Computed values

2H-AlN, substitutional Hf on the Al site paired with substitutional Hf on the Al site, charge -1, spin 1/2, about Cs symmetry, nucleus: Al with 4 N at 1.80 to 1.90 Å, 3.2 Å from the atom with the most spin, mean of 2 alike; DD-PBE0 on HSE06 geometries (remark: the isotropic part lacks core polarization); ²⁷Al isotropic hyperfine coupling constant: 15.8 MHz; ²⁷Al anisotropic hyperfine constant b (A∥ = a + 2b): 1.17 MHz
α-Al₂O₃, substitutional La on the Al site paired with substitutional Zr on the Al site, charge -1, spin 1, about C1 symmetry, nucleus: Al with 6 O at 1.85 to 2.01 Å, 3.47 Å from the atom with the most spin; PBEsol on HSE06 geometries (remark: the isotropic part lacks core polarization); ²⁷Al isotropic hyperfine coupling constant: 9.49 MHz; ²⁷Al anisotropic hyperfine constant b (A∥ = a + 2b): 0.63 MHz
rutile SnO₂, substitutional Al on the Sn site paired with substitutional In on the Sn site, charge -1, spin 1/2, about Cs symmetry, nucleus: Al with 6 O at 1.86 to 2.06 Å, part of the defect, 2.06 Å from the atom with the most spin; PBEsol on HSE06 geometries (remark: the isotropic part lacks core polarization); ²⁷Al isotropic hyperfine coupling constant: -14.6 MHz; ²⁷Al anisotropic hyperfine constant b (A∥ = a + 2b): 0.48 MHz